First-principles data

## α-AlF₃(011̄2) with one extra AlF₃ formula unit, reaction AlI2* + F* + SiI4(g) → AlI3* + SiFI3(g) at the added Al atom (originally bonded to 5 F), lateral cell area of 1.92 nm²
RPBE//r2SCAN+rVV10 results
remark: not checked against measurements; a state may be metastable
ΔE_uptake of the ligand: 0.16 eV

## bare a-HfO₂, reaction Hf* + Hacac(g) → Hf(acac)* + H* (on O) at a top Hf atom (originally bonded to 5 O), lateral cell area of 1.19 nm²
r2SCAN+rVV10 results
remark: not checked against measurements; one patch of a glass that a learned potential made
ΔE_uptake of the ligand: -3.21 eV

## amorphous-phase Al₂O₃, θ(F) = 7.2 nm⁻², reaction Al(acac)* + F* + Hacac(g) → Al(acac)2* + HF(g) at a top Al atom (originally bonded to 2 O and 2 F), lateral cell area of 1.11 nm²
r2SCAN+rVV10 results
remark: not checked against measurements; crowded by its periodic images; one patch of a glass that a learned potential made; the surface is metastable, as it has a lower form
ΔE_uptake of the ligand: -0.10 eV